Calculated properties

r2SCAN+rVV10 gives the reaction Be (adatom) + Ga (top layer) → Be (top layer) + Ga (adatom) (incorporation of an adatom) on bare GaP (110) surface (1.25 nm² cell) a mean length of the Be atom's bonds to the host (as an adatom) of 2.33 Å and a mean length of the Be atom's bonds to the host (in the top layer) of 2.11 Å.